Computed values

formula; space group; case; functional; remark; result
PbGe2; C2/m; -; PBEsol; -; "electronic density of states near the Fermi level (within about 0.4 eV) 0.313 states/eV per atom; ω_max(Γ) of the simulation cell 269.5 cm-1"
Zn₆Ti₃Si₂Ge; No. 12; -; optB86b-vdW; -; electronic density of states near the Fermi level (within about 0.4 eV) 0.363 states/eV per atom
Si3C; P3m1; -; LDA; -; electronic density of states near the Fermi level (within about 0.4 eV) 0.177 states/eV per atom
Ni₄Sr₃BaSi₄; No. 107; P = 2 GPa; r²SCAN+SOC; -; electronic density of states near the Fermi level (within about 0.4 eV) 0.633 states/eV per atom
Co4Ni2AlIn5; I4/mmm; -; r2SCAN; -; "electronic density of states near the Fermi level (within about 0.4 eV) 0.588 states/eV per atom; ω_max(Γ) of the simulation cell 287.9 cm-1"
Ag₃LiPd₄Zr₄; No. 44; -; r2SCAN; -; "electronic density of states near the Fermi level (within about 0.4 eV) 0.453 states/eV per atom; ω_max(Γ) of the simulation cell 451.1 cm-1"
PtAu4; I4/m; -; r2SCAN; doubtful; electronic density of states near the Fermi level (within about 0.4 eV) 0.349 states/eV per atom
Zr₂HfCa₃Sb₆; No. 8; -; LDA; -; electronic density of states near the Fermi level (within about 0.4 eV) 0.354 states/eV per atom